Computed values

## TiIn2 (Cmmm), (100) surface, 8.5 Å film
DFT (r2SCAN) results
work function: 4.33 eV

## ordered Sn0.4Ge0.2Si0.4(110) surface (C2/m, no. 12), 8.2 Å film, hydrogen-capped
DFT (r2SCAN) results
surface energy relative to the bulk and H2 molecules: 0.322 J/m²

## Sc2CS(11-20) surface (P6_3/mmc, no. 194), 6.8 Å film
r2SCAN+rVV10 results
electron affinity: 3.08 eV

## Fe4Ni5(100) surface (I4/mmm, no. 139), 7.5 Å film
MACE-MPA-0 (machine-learned potential) results
surface energy: 2.66 J/m²

## Mg3Au2InGe3 (Cm, no. 8)
DFT (PBEsol) results
density: 7.348 g/cm³
mean distance to the nearest neighbour: 2.654 Å
lattice constant a: 12.00 Å
lattice constant b: 3.944 Å
lattice constant c: 8.493 Å
β of the conventional cell: 115.9 °

## chalcopyrite CdGeP2 (I-42d), Fe substituting for Ge, 1 in 8
DFT (PBEsol) results
substitution energy: 0.84 eV

## AgCd2GaO4 (I-42m), N substituting for O, 1 in 16
hybrid DFT (HSE06) results
density of states within about 0.4 eV of the Fermi level: 0.093 states/eV per atom

## CaPtAl (Pbcm, no. 57), Pt_Al⁰, 24-atom cell
DFT (r2SCAN) results
density of states within about 0.4 eV of the Fermi level: 0.408 states/eV per atom

## La2WN4(010) surface (Fddd, no. 70), 13.3 Å film
DFT (PBEsol) results
ionization potential: 4.15 eV

## Sr18Al17SnSi36 (R3m, no. 160)
SOGGA11 results
density of states within about 0.4 eV of the Fermi level: 0.210 states/eV per atom

## MgLa2SnO6(11-20) surface (R-3, no. 148), 8.5 Å film
optB88-vdW results
electron affinity: 3.21 eV

## Nb8ReN9 (Cm, no. 8), middle pair
DFT (r2SCAN) results
density of states within about 0.4 eV of the Fermi level: 0.245 states/eV per atom

## Cs2SrMnBr6 (P-3m1, no. 164)
r2SCAN+rVV10 results
volume: 36.3 Å³ per atom

## SrMg2InSn (I4mm), (100) surface, 4.7 Å film
r2SCAN+SOC results
remark: doubtful: it includes the strain energy of another functional's geometry
surface energy: 0.79 J/m²

## CsTaSBr4(100) surface (C2, no. 5), 16.9 Å film
PET-MAD-S 1.6 (machine-learned potential) results
surface energy: 0.04 J/m²

## VGeSb(100) surface (P4/nmm, no. 129), 3.6 Å film
hybrid DFT (HSE06) results
ionization potential: 4.48 eV

## InNiF6 (R-3, no. 148)
DFT (PBEsol) results
remark: doubtful; without LO-TO splitting
highest zone-center phonon frequency: 572 cm⁻¹

## CsTe2O6 (Fd-3m), neutral Cs vacancy, 36-atom cell, from the pure elements
PBEsol+D3(BJ) results
remark: doubtful: it includes the strain energy of another functional's geometry
formation energy: 4.53 eV

## BaMnP2S8(10-10) surface (P-3, no. 147), 10.0 Å film
DFT (PBEsol) results
largest spin moment on one atom: 2.416 μB

## perovskite EuCrO3(001) surface, 8.0 Å film
hybrid DFT (HSE06) results
remark: not the ground state; doubtful: a label or description may not fit the structure that was computed
ionization potential: 5.64 eV

## stannite Cu2CdGeSe4 (I-42m), As substituting for Se, 1 in 16
DFT (r2SCAN) results
substitution energy: 1.03 eV

## chalcopyrite-type CuPN2, Nb_Cu, 1 in 10
r2SCAN+rVV10 results
net spin moment of the cell: 4 μB
largest spin moment on one atom: 1.675 μB

## Co2Al5 (P6_3/mmc, no. 194), Pd_Al (next to 6 Al and 6 Co), 1 in 20
BLYP results
density of states within about 0.4 eV of the Fermi level: 0.383 states/eV per atom

## ZrMo2VS8 (Pmm2, no. 25), As_S (next to 2 Mo and 1 V), 1 in 16
PET-MAD-S 1.6 (machine-learned potential) results
remark: doubtful: it includes the strain energy of another functional's geometry
substitution energy: 1.68 eV